Simulation summary

With HSE06 on r2SCAN geometries, we obtain for an In atom (bonded to 4 O; to 5 O without the defect; 3.50 Å from the defect) at interstitial H (charge +1; as a hydroxyl; nearest metals In at 2.5 Å, In at 2.5 Å, In at 2.6 Å, In at 2.7 Å and In at 3.5 Å) in amorphous indium zinc oxide with an atomic In:Zn ratio of 1:2 (remark: such values missed their lab check, which had only other elements; a learned potential made the glass; includes a lasting rearrangement of the glass) a ¹¹⁵In quadrupolar coupling constant C_Q of -330 MHz.
With DD-r2SCAN + one-dimensional multiphonon theory with HSE06 coupling, we obtain for O-site C neighboring the H interstitial (C_O–H_i) in ordered Hf0.5Zr0.5O2 (space group No. 7) (2Hf+1Zr-coordinated O site (mean 2.11 Å), net spin polarization 1 μB in the 0 charge state and 0 μB in the -1 charge state, -1 state taken in its metastable configuration) (remark: one charge is never the lowest (negative U); depends on where the coupling is taken; such values missed their lab check badly, and real capture can be far faster) an electron capture cross section by direct multiphonon emission at 300 K for the defect in charge state 0 of 1.2e-23 cm².
With r²SCAN, we obtain for interstitial lithium at the basal 90° Shockley partial with an silicon core in SiC (silicon carbide) (space group No. 186) (4H polytype, Burgers vector 1/3⟨1-100⟩, line along ⟨11-20⟩, glide plane (0001), core structure: glide set, with the double-period reconstruction, one defect per 12.3 Å of line) a shortest interatomic distance to Li at the core in charge state +1 of 2.01 Å, a Löwdin Q(Li), core site, charge state +1 of 0.78 e, a distance of the lowest-energy site from the dislocation core centre, charge state +1 of 1.3 Å and an excess Voronoi volume of its most stable site in the clean dislocation core, for charge state +1 of 4.8 %.
Calculations on the protolytic ligand substitution of RhCl3(g) with CH3CH(CH3)OH(g) that produces Rh(CH3CH(CH3)O)Cl2(g) and releases HCl(g) with collision-limit rate theory on ωB97M-V//ωB97X-D3(BJ) (remark: this method missed its lab check on rates; no saddle was found, and the real rate may be far lower; a ground state's spin is unsure) yield an upper limit to log₁₀ k at 100 °C (high-pressure limit, k in cm³ molecule⁻¹ s⁻¹) of -12.5, an upper limit to log₁₀ k at 200 °C (high-pressure limit, k in cm³ molecule⁻¹ s⁻¹) of -12.2, an upper limit to log₁₀ k at 300 °C (high-pressure limit, k in cm³ molecule⁻¹ s⁻¹) of -12.0 and an upper limit to log₁₀ k at 400 °C (high-pressure limit, k in cm³ molecule⁻¹ s⁻¹) of -11.9.
With r2SCAN+rVV10, we obtain for a tetragonal P4mm PbZr0.5Ti0.5O3(001) ferroelectric capacitor with Cu(001) electrodes under short-circuit boundary conditions (16 cation planes thick, ending in (Zr,Ti)O2 below and PbO above, ordered alloy, fcc Cu strained to fit the film, single domain, polarized away from the top interface, at the interface that the polarization points away from) (remark: not checked against measurements; an interface reacted) an interface distance d from the film's terminal cations to the electrode's first atomic layer of 2.51 Å, an electrode rumpling (first atomic layer) of 0.27 Å, an areal charge density σ of the nearer electrode half from Bader analysis of 2.85 e/nm², a ⟨q_Bader⟩ of the film's outermost O atoms of -1.20 e and a signed distance from the film's outermost cation plane to its outermost oxygen atom (outward positive) of 1.43 Å.
Calculations on the reaction Ru(dmbd)(CO)3(g) + 6 AlH3(N(CH3)3)(g) → RuAl6(s) + 6 N(CH3)3(g) + 2 CH3CHCH2(g) + 3 CO(g) + 8 H2(g) (dmbd: 2,3-dimethylbutadiene) with RPBE//rev-vdW-DF2 (remark: this method missed its lab check, putting depositions too far uphill) yield a ΔE_elec of reaction of -1.42 eV, a reaction Gibbs energy at 200 °C with all gaseous species at partial pressures of 1 bar of -9.29 eV, a reaction Gibbs energy at 300 °C with all gaseous species at partial pressures of 1 bar of -10.83 eV and a reaction Gibbs energy at 400 °C with all gaseous species at partial pressures of 1 bar of -12.38 eV.
With RPBE+D4, we obtain for C diffusion along the coincidence interface of Rh(111) with two sheets of graphene (surface cell ratio 13:16, relative rotation 13.9°, residual graphene strain -1.6% / -1.6%) (remark: the same calculation in r2SCAN missed its lab check; an idealized interface; its electronic state is unsure; its dispersion energy is unsure) an energy difference between substitutional C and the most stable state of C there of 1.09 eV and an energy of the C interstitial relative to the lowest-energy C configuration there of 0.00 eV.
Calculations on the reaction Ni(EtCp)2* → Ni(EtCp)* + (EtCp)* on Ni(111) with harmonic transition-state theory on optB88-vdW//rev-vdW-DF2 (remark: the same calculation in rev-vdW-DF2 missed its lab check on barriers; only an estimate, as no saddle converged) yield a log10 of the forward rate constant in s⁻¹ at 200 °C of 6.3, a log10 of the forward rate constant in s⁻¹ at 300 °C of 7.3, a log10 of the forward rate constant in s⁻¹ at 400 °C of 8.0, a 300 °C reverse rate constant per site at unit coverages, log10(k/s⁻¹) of -7.6 and a log10 of the reactive sticking probability at 300 °C of 0.0.
Calculations on Ca and Ti co-doped wurtzite AlN (8.33% and 8.33% of cation sites, respectively) ((0001) film with ε_xx = ε_yy = -1% in the film plane, one Al40Ca4Ti4N48 SQS supercell, all dipoles reversed together via the layered hexagonal structure) with r²SCAN (remark: not checked against measurements) yield a switching barrier E_b of 447.6 meV per formula unit, a relative energy of the reversed state (initial state = 0, dopants not redistributed) of 14.9 meV per formula unit and a switched charge density along c divided by two (P_s) of 131.6 μC/cm2.
Calculations on Mg-Si codoped zincblende Al0.67Sc0.33N with 4.17% and 4.17% of the cations replaced, respectively (stress-free, Al28Sc16Si2Mg2N48 SQS supercell, one configuration) with GGA-PBEsol (remark: not checked against measurements) yield an energy difference from the wurtzite phase, E − E_wurtzite of 92.2 meV per formula unit.
Calculations on interstitial B at the Σ11 (113)[1-10] STGB in CaF2-type NiSi2 (1 solute atom per 0.72 nm²) with r²SCAN (remark: not checked against measurements; may depend strongly on the coverage; the cut leaves faces that lie above the crystal's plain ones) yield an effect of solute on work of separation, per solute atom, Rice-Wang (positive = cohesion-enhancing, negative = embrittling), ground-state solute site on either fracture surface of 0.24 eV and a segregation-induced change in ideal work of fracture per unit area, solute at its most stable site on either fracture surface of 0.05 J/m^2.
Calculations on the band of the bend of OH bonded to Si (mixed with the Si-O stretch of OH bonded to Si; O-C stretch of CH3 bonded to O; 2 modes per cell) at the reacting site after the step O-H* + Si(nPr)(OMe)3 → O-Si(nPr)(OMe)2* + MeOH on amorphous SiO2 with 4.1 OH/nm² (1.5 nm² supercell) with GGA-PBEsol (remark: such values missed their lab check in r2SCAN+rVV10; one small patch, and a learned potential made the glass; another conformer than in r2SCAN+rVV10; the product may have lower forms) yield a harmonic vibrational frequency (intensity-weighted average) of 1059 1/cm.
With HSE06 on r2SCAN+rVV10 geometries, we obtain for antipolar Pbca-HfO2 with 6.25% of the host cations replaced by scandium and 1.56% of the oxygen sites left vacant to compensate (lattice-matched to the polar phase's (111) plane under -2% biaxial strain, own minimum-energy orientation, cation disorder from a single Hf30Sc2O63 SQS) (remark: not checked against measurements) a calculated E_gap (counting any defect levels) of 5.2 eV.
Calculations on Hf-site In neighboring Hf-site Nb (In_Hf–Nb_Hf) in monoclinic hafnium dioxide (space group No. 14) (overall spin moment 0 μB when the defect charge is 0, 1 μB when it is -1) with DD-r2SCAN (remark: the host also self-traps holes; such values missed their lab check) yield a luminescence band width at 0 K for capture of a hole by the defect with charge -1 of 0.57 eV.
With RPBE//rev-vdW-DF2, we obtain for the reaction Co(iPr-amd)2* → Co(iPr-amd)* + iPr-amd* on Co/Si-terminated CoSi(100) precovered with 5.1 Cl per nm² (1.56 nm² cell, iPr-amd: N,N'-diisopropylacetamidinate) (remark: the surface itself rearranges; the layer rearranges into a higher form than its reference, and a lower one may exist; a lower path may have been missed; no saddle was found on the path; may be bound too weakly, as this method favours another spin) a maximum energy along the proposed reaction path, relative to the gas-phase reactant of 5.25 eV.
With PBEsol on r2SCAN geometries, we obtain for vacancy-mediated migration of Ge in Mo3Si (trimolybdenum silicide) (space group No. 223) (on the Mo sublattice, in a pair with one Mo vacancy) (remark: not checked against measurements) an impurity–vacancy binding energy (positive if attractive) of 0.60 eV.